Calculated properties

formula & space group & system & method & result \\
\hline
BiSbP2S2 & P1 & - & r2SCAN+D3(BJ) & ω_max(Γ) of the simulation cell 466.4 cm^-1 \\
PbSnSe₂ & P4/mmm & -1.6% biaxial strain in the (001) plane & GGA-PBEsol & computed energy gap 0.00 eV \\